First-principles data

HSE06 hybrid DFT run on ordered Fr₂Se₀.₅S₂.₅ [Cm] (remark: doubtful: it includes the strain energy of another functional's geometry) finished: energy relative to the composition-weighted average of Fr₂Se₃ and Fr₂S₃ in their Cmc21 forms = 4.272 meV/atom